Formula  Symmetry  experimental value  Method  Remark  Result
C16H8S3  Pmn2_1, no. 31  -  r2SCAN+rVV10  -  electron effective mass along the c axis 3.2 m_0; m_e* along b 10 m_0
La9ScMg2  P4/mmm  -  r2SCAN  metallic, and in good metals electrons carry most of the heat  bulk/shear modulus ratio 1.46; longitudinal sound velocity v_L 3.12 km s⁻¹; v_t 1.86 km s⁻¹; Debye velocity 2.06 km s⁻¹; Debye temperature 190 K; minimum phonon thermal conductivity 0.36 W/(m K)
AlCaIrSr  R3m, no. 160  -  r2SCAN+rVV10  -  average interband ε₂ between 800 and 2500 nm 27
HfNiS5Sr2  Cmc2_1, no. 36  -  r2SCAN  -  electron effective mass along a 0.81 m_0; electron effective mass along the c axis 3.0 m_0; m_e* along b 9.7 m_0
C28H12F4N4O2S2  P-1  -  r2SCAN+rVV10  -  convex hull distance ΔE_hull 408 meV per atom; atomisation energy per atom 5.42 eV/atom; crystallographic density D_x 1.71 g/cc
BMg2  P-3m1, no. 164  -  r2SCAN  -  volume 15.8 Å³ per atom
MnS3TlV  Cmcm, no. 63  -  HSE06  -  calculated smallest direct band-gap energy E_g,dir 1.40 eV; calculated E_g (with SOC) 1.39 eV
MnGa2I2Cl6  C2/m  -  r2SCAN+U+rVV10  -  Curie–Weiss temperature -1.1 K
LiNi3Si  Cmcm, no. 63  -  r2SCAN  -  g(E_F) 0.59 per eV per atom
GaO9P3  Cc, no. 9  -  r2SCAN  -  effective mass of electrons 0.55 m_0
Co3FeLi3O8  C2/m, no. 12  -  r2SCAN+U  -  magnetic moment per atom 0.00 Bohr magnetons per atom
GdO4Rb2Y  P-3m1, no. 164  -  r2SCAN  -  NN Y–O separation 2.32 angstrom; NN Gd–O separation 2.34 angstrom; NN Rb–O separation 2.92 angstrom
CsLaSe4Si  P2_1, no. 4  -  r2SCAN+rVV10  -  mean Bader effective charge Q_B of Cs 0.82 e; mean Bader effective charge Q_B of La 1.88 e; mean Bader effective charge Q_B of Si 2.25 e; mean Bader effective charge Q_B of Se -1.24 e
F6MgZn2  P-31m, no. 162  -  r2SCAN  -  formation enthalpy -2.97 eV/atom
Cl2CuFeI2  C2, no. 5  -  HSE06  -  largest unsigned sphere-projected magnetic moment among iron sites 3.82 μ_B; largest unsigned sphere-projected magnetic moment among iodine sites 0.13 μ_B; largest unsigned sphere-projected magnetic moment among chlorine sites 0.12 μ_B
AuBa2La  P4mm, no. 99  -  r2SCAN  -  magnetic moment per atom 0.17 Bohr magnetons per atom
Cs3KSe4  Immm, no. 71  -  r2SCAN+rVV10  -  convex hull distance ΔE_hull 76 meV per atom; atomisation energy per atom 2.84 eV/atom; crystallographic density D_x 3.76 g/cc
BiCaO2U  I4mm, no. 107  -  HSE06  -  calculated E_gap 0.00 eV
Cd7HgTe8  F-43m, no. 216  -  r2SCAN+rVV10  -  m_e* (DOS) 0.079 m_0; conduction band effective density of states N_c at room temperature 5.6e+17 cm⁻³; spacing of the two lowest CBs 0.75 eV; effective mass of holes 0.56 m_0; effective hole mass for density of states calculations 1.6 m_0; N_V (300 K) 5.2e+19 cm⁻³
ZrNiAl-type AlGdPd  -  -  r2SCAN  -  Bader volume averaged over Gd sites 17.9 Å3; Bader volume averaged over Pd sites 28.2 Å3; Bader volume averaged over Al sites 14.5 Å3
LaRh6Ge3Si  P-6m2  -  r2SCAN  -  mean Bader effective charge Q_B of La 1.57 e; mean Bader effective charge Q_B of Rh -0.50 e; mean Bader effective charge Q_B of Ge 0.18 e; mean Bader effective charge Q_B of Si 0.89 e
BiTi3  Cmcm, no. 63  -  r2SCAN  -  volume 18.8 Å³ per atom
SnTe  P6_3/mmc, no. 194  SnTe (Fm-3m): band gap 0.18 eV  HSE06  -  calculated E_gap 0.00 eV
BaFe2P2  I4/mmm  -  r2SCAN  -  Drude plasma frequency 1.31 eV; root-mean-square Fermi velocity 3.19 ×10⁵ m/s; product of electrical resistivity ρ and carrier mean free path λ 97.0 ×10⁻¹⁶ Ω m²; smallest principal plasma frequency 1.31 eV; largest principal plasma frequency 1.31 eV; best-axis ρλ 93.9 ×10⁻¹⁶ Ω m²